First-principles data

* 3C-SiC [#216]: GW (G0W0@PBE) computed band gap 2.24 eV [observed: band gap 2.4 eV (beta)]
* NbSSe, 2D slab, +1.5% biaxial strain in its plane: DFT (LDA) lowest optical phonon at the zone centre (negative if imaginary) 154.2 cm⁻¹
* Fe4Pd2PtNi [#12], on the lattice of Fe4Co2PtNi: DFT-PBE mean distance to the nearest neighbour 2.534 Å, mean distance from the Pd site to its 12 nearest neighbours 2.575 Å
* Nb4Al3C6 [#194]: DFT-PBE density of states within about 0.4 eV of the Fermi level 0.220 states/eV per atom
* La5Pb3Br [P63/mcm], on the lattice of La5Pb3Cl: PET-OMat-S (machine-learned potential) (remark: without LO-TO splitting) highest zone-center phonon 163 cm-1
* ScAl3O6 [R3]: vdW-DF formation energy -3.28 eV/atom
* FePd2PtNi4 [#99], +1.5% uniaxial strain along [001]: DFT (r2SCAN) density of states within about 0.2 eV of the Fermi level 0.968 states/eV per atom, spin polarisation near the Fermi level -68.08 %, largest spin moment on one atom 3.259 μB, energy relative to the unstrained cell 1.311 meV/atom, uniaxial stress, positive in tension 2.167 GPa
* Hf2ZrSiSe8 [Amm2], at 1.5 GPa: PBE+D3(BJ) lattice constant a 5.209 Å, lattice constant b 7.390 Å, lattice constant c 14.75 Å, density 6.481 g/cm³, mean distance to the nearest neighbour 2.509 Å, shortest distance from Hf to its first shell of neighbours 2.537 Å
* Mo2CoNi2 [#107]: MACE-MPA-0 (machine-learned potential) elastic constant C44 104.3 GPa, Poisson's ratio (Hill average) 0.366, longitudinal speed of sound in a polycrystal 5.479 km/s, transverse speed of sound in a polycrystal 2.519 km/s, elastic Debye temperature 361.7 K
* ReCl6 [R-3], at 6 GPa: r2SCAN+rVV10 lattice constant a 5.599 Å, lattice constant c 15.42 Å, density 4.747 g/cm³, mean distance to the nearest neighbour 2.265 Å, shortest distance from Re to its first shell of neighbours 2.265 Å, longest distance from Re to its first shell of neighbours 2.265 Å
* MoWO6 [#123], +1.5% biaxial strain in the (001) plane: DFT (LDA) volume 13.8 Å³/atom
* Al4PAs3 [#8]: PET-MAD-S 1.6 (machine-learned potential) bulk modulus 70 GPa